Calculated properties

Within HSE, a NiRu<sub>5</sub>(10-10) slab (No. 155) (8.0 Å film) is found to have a work function of 4.46 eV.
a RhSb<sub>2</sub>Sr<sub>6</sub>(10-10) slab (No. 189) (15.0 Å film) was studied in HSE, where its work function equals 2.38 eV.
Within GGA-PBEsol, a NbRu<sub>2</sub>Ti(110) slab (No. 123) (6.5 Å film) is found to have a work function of 4.60 eV.
Within GGA-PBEsol, the (10-10) surface of NbCrSi (P-62m) (22.8 Å film) is found to have a work function of 4.35 eV.
The (010) surface of VNiGe (P21/m) (4.0 Å film) was studied in HSE, where its work function equals 4.67 eV.
Within r2SCAN+rVV10, a Cu<sub>4</sub>Ge<sub>2</sub>Ti<sub>3</sub>(10-10) slab (No. 189) (21.2 Å film) is found to have a work function of 3.77 eV.
The (110) surface of Ba3Mg4La (P4/mmm) (14.6 Å film) was studied in GGA-PBEsol, where its work function equals 2.67 eV.
Within rev-vdW-DF2, a slab cut parallel to the (10-10) plane of Au<sub>4</sub>Mg<sub>3</sub>Y<sub>2</sub> (about 8 Å thick (on the ordered crystal's own axes)) is found to have a work function of 3.53 eV.